Crystal; Symmetry; System; Functional; Remark; Result
HfRu3C; Pm-3m; -; vdW-DF-cx; -; N(E) within ~0.4 eV of EF 0.335 states/eV per atom
YPd7; Fm-3m; neutral v_Y center, 32-atom simulation cell; optPBE-vdW; doubtful; N(E) within ~0.4 eV of EF 1.199 states/eV per atom
Hf4CN3; P4/mmm; neutral N-on-C antisite, 32-atom cell; PBEsol; -; N(E) within ~0.4 eV of EF 0.267 states/eV per atom
Ti2Pd5; C2/c; -; PBEsol; -; "N(E) within ~0.4 eV of EF 0.724 states/eV per atom; shear modulus (VRH average) 57.12 GPa; aggregate Young's modulus Y (VRH) 155.5 GPa; ν (Hill average) 0.362; polycrystalline longitudinal sound velocity 5.112 km/s; polycrystalline transverse sound velocity 2.380 km/s"
beta-molybdenum diboride; -; Ni_Mo center, 1-in-8 replacement; HSE06; -; N(E) within ~0.4 eV of EF 0.259 states/eV per atom
Ca2Ni2GaC; Immm; neutral Ga_Ca center, 24-atom simulation cell; r²SCAN; -; N(E) within ~0.4 eV of EF 0.397 states/eV per atom
Ca2AgZn4Ge3; P-4m2; neutral v_Ge center (5-fold site), 30-atom simulation cell; LDA; -; N(E) within ~0.4 eV of EF 0.271 states/eV per atom
BiAsSe; Pnma; -; mBEEF; -; N(E) within ~0.4 eV of EF 0.081 states/eV per atom
Sc2PdZn5; P2_1/m; neutral v_Pd center, 32-atom simulation cell; HISS; -; N(E) within ~0.4 eV of EF 0.324 states/eV per atom
Sr4Fe3IrSi4; P-4m2; neutral v_Fe center (site 3 of 3), 24-atom simulation cell; LDA; -; N(E) within ~0.4 eV of EF 0.813 states/eV per atom
IrCoNi2Al4; I4mm; neutral Al_Ir center, 32-atom simulation cell; HSE06; -; N(E) within ~0.4 eV of EF 0.326 states/eV per atom
Cu5Ge; C2/m; neutral Cu_Ge center, 36-atom simulation cell; r2SCAN+D3(BJ)-ATM; -; N(E) within ~0.4 eV of EF 0.299 states/eV per atom